[DFT-r2SCAN] rhombohedral Sr3(BO3)2 [R-3c, no. 167]: Fröhlich polaron binding energy Ep (hole) = 354 meV, Fröhlich binding energy for electrons = 143 meV